Simulation summary

1. the aqueous cleavage of the Hf-O bond of Hf(OH)3-OY(OH)2(H2O) (a cluster model of doped or mixed HfO2) by HF, 3 further explicit waters, etchant at 1 mol/L, a path on which the metal first binds the new group: ωB97M-V/SMD//B3LYP-D4 (remark: this method missed its lab check; includes the metal's uptake of water; the metal may hold too few waters; forms with a further bridge, which can be much lower, were left out) electronic energy of TS2 (Hf-O bond cleavage and H transfer) relative to the separated reactants -159.1 kJ mol⁻¹
2. N2H4 adsorbed on the bare (0001) facet of Ti, coverage 0.84 per nm², reacted: split into 2 × NH2 (on Ti), 1 N-N bond opened: r2SCAN+rVV10 (remark: this method missed its lab check; the slab's magnetism is unchecked; the slab's magnetism is probably much exaggerated; other products may be lower) reactive adsorption energy relative to the gas-phase molecule (negative = exothermic) -5.49 eV